DFT results

rhombohedral KSe6Te2 [R-3m] / DFT (r2SCAN) / density of states within about 0.4 eV of the Fermi energy 0.486 states/eV per atom
monoclinic B6N5P [Cm] / DFT-LDA / calculated minimum vertical band gap 2.137 eV
tantalum tungsten sulfide TaWS4, 2D form, in-plane strain: +3.6%, biaxial / PET-OMat-S (machine-learned potential) (remark: without LO-TO splitting) / highest-frequency Γ mode without LO–TO splitting 391 1/cm
hexagonal sodium mercury phosphide NaHgP [P63mc] / BLYP / volume 28.1 A^3/atom
cubic strontium tin zirconium oxide Sr2SnZrO6 [Fm-3m] / HSE06@PBE / calculated Eg 5.94 eV
La-123 (Ba2Cu3LaO7), (001)-plane biaxial strain: -0.8% / DFT (PBEsol) / maximum distance from O to its first-shell neighbors 1.958 Å / (001) out-of-plane strain 0.671 %
monoclinic Co7Ge7PtSi [Cm] / DFT (PBEsol) / volume 13.0 A^3/atom
orthorhombic gallium aluminum arsenide Ga3AlAs4 [Pmm2], (100)-plane biaxial strain: +1% / DFT (PBE) / hole eff. mass (directional harmonic avg.) 0.067 mₑ / E(ε) − E(0) 2.015 meV atom⁻¹ / ⟨σ∥⟩ (tension positive) 1.360 GPa
orthorhombic GeSiSn [Imm2], (100)-plane biaxial strain: +0.8% / DFT (r2SCAN) / density of states within about 0.2 eV of the Fermi energy 0.052 states/eV per atom / E(ε) − E(0) 1.417 meV atom⁻¹ / ⟨σ∥⟩ (tension positive) 1.149 GPa
tetragonal Br2CsH2Rb3 [I4/mmm] / DFT-LDA (remark: without LO-TO splitting) / highest-frequency Γ mode without LO–TO splitting 427 1/cm
trigonal cadmium zinc sulfide CdZnS2 [P3m1], ε_[1-100] = +1.5%, uniaxial / DFT (PBE) / mean strain normal to the load axis -0.462 %
orthorhombic intermetallic ZrMo3Fe3Sn6 [Cmm2] / PET-OMat-S (machine-learned potential) / formation enthalpy -0.02 eV/atom
orthorhombic barium lead zirconium oxide BaPbZr2O6 [Pmm2], (001)-plane biaxial strain: +1% / PW91 (remark: doubtful) / CBM effective mass 0.67 mₑ
RbNaPb2F6 [P4/mmm] / DFT-LDA / volume 18.9 A^3/atom
orthorhombic AgCCd2Cl [Pmm2], atomic ordering with Pmm2 symmetry / PBE+D3(BJ) (remark: doubtful: it includes the strain energy of another functional's geometry) / ΔE vs. P4mm order -0.670 meV atom⁻¹
trigonal hafnium tin sulfide HfSnS4 [P-3m1], (0001)-plane biaxial strain: +1.6% / optB88-vdW / E(ε) − E(0) 5.499 meV atom⁻¹ / ⟨σ∥⟩ (tension positive) 2.338 GPa